Computed values

## Ni-terminated CsCl-type NiAl(100) with a flat, clean surface, primitive surface cell
DFT (r2SCAN) results
remark: not checked against measurements
fraction of electrons reflected into another band: 0.03